Simulation summary

2-atom Cu cluster on TiN(111), with a full layer of O in the places of the next N, and H on one O in three, unreacted with the surface / RPBE (remark: the same calculation in r2SCAN+rVV10 missed its lab check; an idealized termination) / energy of the heaped or upright form less the flat-lying form: -0.43 eV
a 5-atom Ru cluster on Co(0001), unreacted with the surface / RPBE (remark: the same calculation in r2SCAN+rVV10 missed its lab check) / energy of the heaped or upright form less the flat-lying form: 0.61 eV
3-atom Sn cluster on the bare, p(2×2)-reconstructed Si(100) surface with buckled dimers, unreacted with the surface / r2SCAN+rVV10 (remark: this method missed its lab check) / energy of the heaped or upright form less the flat-lying form: 2.21 eV
Bi_3/graphene, unreacted with the surface / rev-vdW-DF2 (remark: the same calculation in r2SCAN+rVV10 missed its lab check) / energy of the heaped or upright form less the flat-lying form: 0.14 eV
a 6-atom Pd cluster on bare AlN(10-10), unreacted with the surface / rev-vdW-DF2 (remark: the same calculation in r2SCAN+rVV10 missed its lab check; a larger cell may hold a lower, longer shape; the program warned about an electronic state) / energy of the heaped or upright form less the flat-lying form: 0.29 eV
adsorbed cobalt cluster of 2 atoms on clean RuO₂(110), unreacted with the surface / r2SCAN+rVV10 (remark: this method missed its lab check; rests on an intact structure that is metastable against reacting with the surface; the slab's magnetism may be an artefact) / energy of the heaped or upright form less the flat-lying form: 1.95 eV
aluminum cluster (n = 6) on a bare TaN(100) substrate in the distorted cubic phase, unreacted with the surface / PBEsol (remark: the same calculation in r2SCAN+rVV10 missed its lab check; a larger cell may hold a lower, longer shape; a soft, vacancy-free slab, unlike the real crystal) / energy of the heaped or upright form less the flat-lying form: 0.00 eV
Ru cluster (n = 4) deposited on α-cristobalite SiO₂(101) with 4.9 Q³ (single) silanols per nm², unreacted with the surface / PBEsol (remark: the same calculation in r2SCAN+rVV10 missed its lab check; rests on an intact structure that is metastable against reacting with the surface; the flat form isn't level) / energy of the heaped or upright form less the flat-lying form: -0.05 eV
6-atom Cu cluster on bare β-Si₃N₄(0001), unreacted with the surface / r2SCAN+rVV10 (remark: this method missed its lab check; the surface is metastable, as it has a lower form) / energy of the heaped or upright form less the flat-lying form: 0.08 eV
Au cluster with 5 atoms on Ti(0001), unreacted with the surface / PBEsol (remark: the same calculation in r2SCAN+rVV10 missed its lab check; the program warned about an electronic state; the slab's magnetism may be an artefact) / energy of the heaped or upright form less the flat-lying form: 1.57 eV
clean α-Al₂O₃(0001) surface with an adsorbed Ta_3 cluster, unreacted with the surface / PBEsol (remark: the same calculation in r2SCAN+rVV10 missed its lab check) / energy of the heaped or upright form less the flat-lying form: 2.95 eV
a 4-atom Mo cluster on Ir(111), unreacted with the surface / PBEsol (remark: the same calculation in r2SCAN+rVV10 missed its lab check; rests on an intact structure that is metastable against reacting with the surface) / energy of the heaped or upright form less the flat-lying form: 1.61 eV
m-HfO₂(1̄11)-supported Ta_4 cluster (bare support), unreacted with the surface / r2SCAN+rVV10 (remark: this method missed its lab check) / energy of the heaped or upright form less the flat-lying form: 0.38 eV
Au_5 on bare β-Mo₂N-type tetragonal W₂N(001), unreacted with the surface / PBEsol (remark: the same calculation in r2SCAN+rVV10 missed its lab check; the surface is metastable, as it has a lower form) / energy of the heaped or upright form less the flat-lying form: 2.23 eV
adsorbed titanium cluster of 5 atoms on single-layer MoS₂, unreacted with the surface / rev-vdW-DF2 (remark: the same calculation in r2SCAN+rVV10 missed its lab check; rests on an intact structure that is metastable against reacting with the surface) / energy of the heaped or upright form less the flat-lying form: 0.50 eV
6-atom Cu cluster on bare Si0.5Ge0.5(100), with buckled dimers (p(2×2)), unreacted with the surface / PBEsol (remark: the same calculation in r2SCAN+rVV10 missed its lab check; an atom lies within the surface) / energy of the heaped or upright form less the flat-lying form: 0.05 eV
adsorbed iridium cluster of 4 atoms on single-layer WS₂, unreacted with the surface / rev-vdW-DF2 (remark: the same calculation in r2SCAN+rVV10 missed its lab check) / energy of the heaped or upright form less the flat-lying form: -0.86 eV
cluster of 6 rhodium atoms on an octahedrally coordinated (1T) PtSe₂ monolayer, unreacted with the surface / PBEsol (remark: the same calculation in r2SCAN+rVV10 missed its lab check; rests on an intact structure that is metastable against reacting with the surface; the flat form isn't level) / energy of the heaped or upright form less the flat-lying form: -0.79 eV
adsorbed cobalt cluster of 2 atoms on single-layer MoSe₂, unreacted with the surface / rev-vdW-DF2 (remark: the same calculation in r2SCAN+rVV10 missed its lab check; an atom lies within the surface; rests on an intact structure that is metastable against reacting with the surface; the flat form isn't level) / energy of the heaped or upright form less the flat-lying form: 0.66 eV
a 5-atom Pt cluster on Mo(110), unreacted with the surface / PBEsol (remark: the same calculation in r2SCAN+rVV10 missed its lab check) / energy of the heaped or upright form less the flat-lying form: 2.24 eV
6-atom Ti cluster on bare β-Mo₂N(001), unreacted with the surface / RPBE (remark: the same calculation in r2SCAN+rVV10 missed its lab check; rests on an intact structure that is metastable against reacting with the surface) / energy of the heaped or upright form less the flat-lying form: 0.77 eV
Au cluster with 4 atoms on Cu(100), unreacted with the surface / r2SCAN+rVV10 (remark: this method missed its lab check; a larger cell may hold a lower, longer shape) / energy of the heaped or upright form less the flat-lying form: 1.08 eV
adsorbed titanium cluster of 5 atoms on clean TaC(100), unreacted with the surface / PBEsol (remark: the same calculation in r2SCAN+rVV10 missed its lab check) / energy of the heaped or upright form less the flat-lying form: 0.03 eV
adsorbed silver cluster of 6 atoms on clean GaAs(110), unreacted with the surface / PBEsol (remark: the same calculation in r2SCAN+rVV10 missed its lab check; a larger cell may hold a lower, longer shape; the flat form isn't level) / energy of the heaped or upright form less the flat-lying form: 0.34 eV